Computed values

zinc-blende SiGe (F-43m), Co on Si's site, an ordered alloy, charge -1, spin 1, about Cs symmetry, nucleus: Ge with 3 Si at 2.39 to 2.41 Å and 1 Co at 2.41 Å, 2.41 Å from the atom with the most spin
functional: HSE06 hybrid DFT
N↑ − N↓ in the atom's Voronoi cell: -0.185 electrons
atomic s spin population ρ_s (PAW sphere): -0.015 electrons
local p-channel spin population (PAW-sphere projection): -0.125 electrons
N_d↑ − N_d↓ in the atom's PAW sphere: 0.004 electrons

elemental silicon (No. 227), substitutional Se on the Si site at the interstitial-type Frank partial dislocation, Burgers vector 1/3⟨111⟩, line along ⟨110⟩, fault plane (111), core structure: 5/7 ring, with every atom fourfold, one defect per 15.4 Å of line
functional: r2SCAN meta-GGA
remark: not checked against measurements
charge transition level ε(+2/+1) in the bulk, relative to the VBM: 0.23 eV
charge transition level ε(+1/0) in the bulk, relative to the VBM: 0.58 eV

transition state of the gas-phase silylation Ni(Me-amd)2 + Si2H6 → Ni(Me-amd)(SiH3) + SiH3N(C(CH3)(NCH3))(CH3), triplet path; Me-amd: N,N'-dimethylacetamidinate
functional: ωB97X-D3(BJ)
absolute frequency of the imaginary mode: 121 1/cm
Ni–Si bond length (additional bond between the reactants): 2.22 Å
Mayer bond order of the additional Ni–Si bond between the two reactants: 0.54
Ni–H bond length (additional bond between the reactants): 1.69 Å
Mayer bond order of the additional Ni–H bond between the two reactants: 0.47
net Hirshfeld charge on the first reactant moiety: 0.09 e

underdense amorphous InGaZnO4 of density 5.24 g/cm³, O atom (neighbours Ga at 1.85 Å (which has 4 O), Zn at 1.98 Å (4 O), In at 2.17 Å (6 O)), pristine, quenched model 8, 1 eV broadening, energies calibrated against the measured ZnO peak
functional: r2SCAN with a full core hole
remark: such values missed their lab check; a learned potential made the glass
oxygen K-edge photoabsorption onset (defined by σ reaching 0.25 Mb): 531.45 eV
normalized first moment of the O K-edge XAS spectrum over 528–548 eV: 538.36 eV
energy of the sole O K-edge XANES peak: 537.5 eV

clean (10-10)-oriented AlN surface, surface N atom (bonded to 3 Al, and to Ge of the adsorbate; level with the adsorbate-free surface's top heavy atom) beside reacted GeH4 (split into GeH3 (on N) and H (on Al)), adsorbed at an areal density of 1.08/nm²
functional: HSE06 ΔSCF on r2SCAN+rVV10 geometries
remark: its lab check passed, but had no case like this; other products may be lower
N 1s binding energy (referenced to the vacuum level of the adsorbate-free surface, calibrated to one measured line): 402.08 eV
nitrogen 1s core-electron binding energy shift (ΔCEBE) from the same level in the substrate: 0.96 eV

the reaction CHCCCH* → CHCCC* + H* on Al/Ru-terminated RuAl(110)
functional: harmonic transition-state theory on RPBE//rev-vdW-DF2
log₁₀ of the forward rate constant k_f (s⁻¹) at 200 °C: 4.8
log₁₀ of the forward rate constant k_f (s⁻¹) at 300 °C: 6.3
log₁₀ of the forward rate constant k_f (s⁻¹) at 400 °C: 7.4
base-10 logarithm of the per-site reverse rate constant in s⁻¹ at 300 °C and unit coverages: 7.3
log₁₀ of the surface reaction probability per collision from the gas phase at 300 °C: 0.0

gas-phase insertion Pt(CH3)3Cp + SiHCl → Pt(SiHClCH3)(CH3)2Cp
functional: PBE0-D3(BJ)//ωB97X-D3(BJ)
remark: the same calculation in ωB97M-V missed its lab check on activation energies
activation enthalpy at 298 K relative to the separated reactants on the singlet surface: -3.5 kJ mol⁻¹

alpha-quartz silicon(IV) oxide, Zr-Cu pair (Zr_Si–Cu_i), charge +2, spin 1/2, about C1 symmetry, nucleus: Zr with 4 O at 1.88 to 2.06 Å, part of the defect, 3.0 Å from the atom with the most spin
functional: r2SCAN on HSE06 geometries
remark: hardly checked against measurements for such a metal; the isotropic part is numerically unsure by about 3 MHz; the isotropic part lacks core polarization; in a test radical the isotropic part was over 25% off the all-electron value
a_iso(⁹¹Zr): 5.03 MHz

single Os atom adsorbed on monolayer WSe2
functional: transition-state theory on rev-vdW-DF2 with r2SCAN+rVV10's prefactor
remark: the same calculation in r2SCAN+rVV10 missed its lab check on barriers; the adatom is metastable, as it's lower once it enters or rearranges the surface; assumes that the spin changes freely along the path
rate constant k_hop(25 °C) per path, easiest direction: 1.1e-10 s⁻¹
rate constant k_hop(100 °C) per path, easiest direction: 5.3e-06 s⁻¹
rate constant k_hop(250 °C) per path, easiest direction: 1.2 s⁻¹
rate constant k_hop(400 °C) per path, easiest direction: 1100 s⁻¹

a bilayer of H-MoSTe (S-Mo-Te from the bottom) sliding from AbA BaB to AbA CbC stacking, sites lettered from the bottom, anions in capitals
functional: rev-vdW-DF2
remark: not checked against measurements
lattice constant (fixed at the monolayer value): 3.342 Å

Pt(MeCp)Me3 adsorbed on a free monolayer of WS2, coverage 0.72 per nm², intact
functional: r2SCAN+rVV10
remark: not checked against measurements
adsorption energy (negative if bound): -0.56 eV

a-InZnO (In:Zn = 1:2), Zn atom (bonded to 4 O; 2.42 Å from the defect) at interstitial H (charge -1; as H on metal; nearest metals Zn at 1.6 Å, In at 2.2 Å, Zn at 2.4 Å, In at 3.1 Å and Zn at 3.1 Å)
functional: r2SCAN meta-GGA
remark: such values missed their lab check; a learned potential made the glass; usually not the lowest form at this charge
C_Q (e²qQ/h) of ⁶⁷Zn: -18.0 MHz
quadrupolar asymmetry parameter η_Q: 0.55

arsenic vacancy with an added chlorine atom near the interface of Al2O3 deposited on cation-terminated In0.5Ga0.5As(001), interface 1 (cation-terminated upper (001) face of In0.5Ga0.5As under Al2O3), 2.0 Å into In0.5Ga0.5As
functional: r2SCAN meta-GGA
remark: one site in one model; includes a wider rearrangement of the stack; not checked against measurements
ΔE_rxn for passivation at E_F = (E_C + E_V)/2 of In0.5Ga0.5As (molecular Cl2 reservoir, negative = exothermic): -2.23 eV
passivation reaction energy (negative if exothermic) from HCl, releasing 1/2 H2, Fermi level at mid-gap of In0.5Ga0.5As: -1.26 eV

reaction Hf(N(CH3)2)3(Cp)* → Hf(CH3NCH2)(N(CH3)2)2(Cp)* + H* on Si-terminated HfSi(210) (axes b < c < a)
functional: rev-vdW-DF2
remark: this method puts whole depositions too far uphill
Δ_rE for separately adsorbed species: -0.43 eV

MgZnSe2 (No. 115), P dopant on a Se site, alloy with an ordered atomic arrangement
functional: DD-RSH-CAM
remark: this method missed its lab check
ε(-1/0) − E_v: 1.43 eV
E_c − ε(-1/0): 2.32 eV

a shorted capacitor of polar (Pca21) Hf0.5Zr0.5O2 (001) between Ta-ended TaN(111) electrodes, 8 cation planes thick, ordered alloy, rock-salt TaN strained to fit the film, abrupt single-domain model, polarization counted from cubic fluorite, with 1 O removed for each outermost cation at its top interface, polarized toward the top interface
functional: spin-polarized r2SCAN+rVV10 on geometries relaxed without spin
remark: not checked against measurements; an electrode reconstructed; an electrode reconstructed in the reference capacitor; includes any change in the interface's reconstruction
uncorrected reaction energy for oxygen loss from the stoichiometric interface, referred to O2 at 0 K: 5.24 eV per O removed

a single Au adatom at an A step (with a square microfacet) of Zn(0001)
functional: RPBE
remark: the same calculation in r2SCAN+rVV10 missed its lab check on barriers; probably depends on the cell's size
downhill exchange barrier at the step, from the upper edge: 0.037 eV
ES barrier for descent by exchange, E_saddle(step) − E_saddle(terrace): -0.130 eV

a-InZnO (In:Zn = 1:5), O atom (bonded to 4 Zn; 3.46 Å from the defect) at an O vacancy holding two H (charge +2; as one H on metal and a hydroxyl; the missing O was bonded to 4 Zn; nearest metals Zn at 1.7 Å, Zn at 2.0 Å, Zn at 2.2 Å, Zn at 2.6 Å and In at 3.1 Å)
functional: HSE06 on r2SCAN geometries
remark: such values missed their lab check; a learned potential made the glass; includes a lasting rearrangement of the glass
C_Q(¹⁷O): -1.21 MHz

ruthenium monosilicide (No. 221), vacancy-assisted Sc migration, replacing ruthenium, with a ruthenium-site vacancy as its partner
functional: r2SCAN meta-GGA
Bader charge on Sc in the most stable configuration: 1.42 e
Sc magnetic moment in the lowest-energy configuration: 0 μ_B
relaxation volume in the lowest-energy state: 3.0 Å^3
closest Sc-Si contact in the lowest-energy structure: 2.63 Å
closest Sc-Ru contact in the lowest-energy structure: 2.85 Å

(Li, Si) co-doped layered hexagonal GaN with 4.17% Li and 8.33% Si on the cation sites, layers held flat, zero pressure, one Ga42Si4Li2N48 SQS
functional: DFT (PBEsol)
remark: not checked against measurements
total energy relative to the wurtzite structure: 440.1 meV per formula unit

the reaction N2H4* → 2 NH2* on Ru(0001) precovered with 5.9 CH3 per nm², 1.02 nm² cell
functional: harmonic transition-state theory on RPBE//rev-vdW-DF2
log₁₀ of the forward rate constant k_f (s⁻¹) at 200 °C: 10.5
log₁₀ of the forward rate constant k_f (s⁻¹) at 300 °C: 10.9
log₁₀ of the forward rate constant k_f (s⁻¹) at 400 °C: 11.3
base-10 logarithm of the per-site reverse rate constant in s⁻¹ at 300 °C and unit coverages: -5.5

C adatom on Rh(111)
functional: transition-state theory on RPBE with PBEsol's prefactor
remark: the same calculation in r2SCAN+rVV10 missed its lab check on barriers
rate constant k_hop(25 °C) per path, easiest direction: 55 s⁻¹
rate constant k_hop(100 °C) per path, easiest direction: 10000 s⁻¹
rate constant k_hop(250 °C) per path, easiest direction: 4e+06 s⁻¹
rate constant k_hop(400 °C) per path, easiest direction: 1.1e+08 s⁻¹

oxygen vacancy (V_O) in the vicinity of the SiO2/Si(001) interface, 1.3 Å into the amorphous SiO2 from interface 1, total charge 0, reaction: Si-Si + HF → Si-F + H-Si
functional: r2SCAN+rVV10
remark: one path at one site in one model; not checked against measurements
initial-state energy relative to the isolated neutral site and gas-phase HF: -0.21 eV
apparent activation energy relative to the separated neutral site and gas-phase HF: 1.26 eV
E_FS relative to neutral site + HF(g): -1.67 eV

Nb4N3 (No. 139), vacancy-assisted Cd migration, substitutional on the Nb site, paired with a Nb vacancy, chemical potentials limited by the elemental phases or spontaneous vacancy formation, competing compounds neglected
functional: RPBE on r2SCAN geometries
remark: the same calculation in r2SCAN missed its lab check; diffusion in real samples may be far faster
diffusion activation energy at the equilibrium vacancy concentration under Nb-rich conditions: 4.49 eV
diffusion activation energy at the equilibrium vacancy concentration under N-rich conditions: 3.12 eV